* Cu₂ScSe₃ in C2/m, (4 0 -1) surface plane: r²SCAN work function 5.45 eV
* SrGa₂As₂O₇ in Pnma, temperature: 300: Boltzmann equation in PET-MAD, on a structure that the potential relaxed and DFT didn't share of the lattice thermal conductivity that is tunnelling between modes at 300 K by the Boltzmann equation in a learned potential 24.68 %, share of the heat-carrying phonons' scattering that is by four-phonon collisions at 300 K by the Boltzmann equation in a learned potential 10.8 %, free path beyond which half of the heat is carried at 300 K by the Boltzmann equation in a learned potential 6.1 nm, lattice thermal conductivity along a at 300 K by the Boltzmann equation in a learned potential 1.48 W/(m K), lattice thermal conductivity along b at 300 K by the Boltzmann equation in a learned potential 1.22 W/(m K), lattice thermal conductivity along c at 300 K by the Boltzmann equation in a learned potential 1.32 W/(m K)
* Sr₂Rh₁₂Si₇ in P-6, (11-21) surface plane: r²SCAN surface energy 1.82 J/m2
* Ba3NiTa2O9 in P-3m1: r2SCAN+U net magnetic moment 0.00 μB/atom